Calculated properties

Within r2SCAN meta-GGA, CuNbO3F [P-1] (at 600 K) is found to have a median free path of the heat carriers of 11 nm, a median velocity of the phonons responsible for heat conduction of 3.0 km/s and a median phonon lifetime (heat-carrying modes) of 3.4 ps.

Within r2SCAN meta-GGA, MgZnSi2As4 [I-4] (temperature: 300 K) is found to have a median free path of the heat carriers of 220 nm, a median velocity of the phonons responsible for heat conduction of 2.8 km/s and a median phonon lifetime (heat-carrying modes) of 73 ps.

TaN [I41md] (temperature: 300 K) was studied in r2SCAN meta-GGA, where its median free path of the heat carriers equals 760 nm, its median velocity of the phonons responsible for heat conduction equals 2.5 km/s and its median phonon lifetime (heat-carrying modes) equals 190 ps.

BiIn2S4 [P4/nnc] (temperature: 600 K) was studied in r²SCAN+rVV10, where its median free path of the heat carriers equals 11 nm, its median velocity of the phonons responsible for heat conduction equals 1.6 km/s and its median phonon lifetime (heat-carrying modes) equals 7.4 ps.

La2CuP2O [C2/m] (at 600 K) was studied in r2SCAN meta-GGA, where its median free path of the heat carriers equals 18 nm, its median velocity of the phonons responsible for heat conduction equals 2.6 km/s and its median phonon lifetime (heat-carrying modes) equals 6.3 ps.

Within r2SCAN meta-GGA, AgVO3 [R-3] (temperature: 300 K) is found to have a median free path of the heat carriers of 9.5 nm, a median velocity of the phonons responsible for heat conduction of 2.4 km/s and a median phonon lifetime (heat-carrying modes) of 4.0 ps.

Within r²SCAN+rVV10, Ba2LuInSe5 [Cmc21] (at 600 K) is found to have a median free path of the heat carriers of 11 nm, a median velocity of the phonons responsible for heat conduction of 1.6 km/s and a median phonon lifetime (heat-carrying modes) of 6.5 ps.

CaTi2O5 [Pmmn] (temperature: 600 K) was studied in r2SCAN meta-GGA, where its median free path of the heat carriers equals 4.0 nm, its median velocity of the phonons responsible for heat conduction equals 3.1 km/s and its median phonon lifetime (heat-carrying modes) equals 1.4 ps.

Within r2SCAN meta-GGA, LaOS [Cmce] (temperature: 600 K) is found to have a median free path of the heat carriers of 14 nm, a median velocity of the phonons responsible for heat conduction of 2.8 km/s and a median phonon lifetime (heat-carrying modes) of 5.0 ps.

YAg2InO4 [P-3m1] (at 300 K) was studied in r2SCAN meta-GGA, where its median free path of the heat carriers equals 56 nm, its median velocity of the phonons responsible for heat conduction equals 2.9 km/s and its median phonon lifetime (heat-carrying modes) equals 18 ps.

C-type Tm2O3 (temperature: 300 K) was studied in r2SCAN meta-GGA, where its median free path of the heat carriers equals 170 nm, its median velocity of the phonons responsible for heat conduction equals 2.6 km/s and its median phonon lifetime (heat-carrying modes) equals 52 ps.

BaCdPF [P4/nmm] (temperature: 300 K) was studied in r2SCAN meta-GGA, where its median free path of the heat carriers equals 31 nm, its median velocity of the phonons responsible for heat conduction equals 2.0 km/s and its median phonon lifetime (heat-carrying modes) equals 14 ps.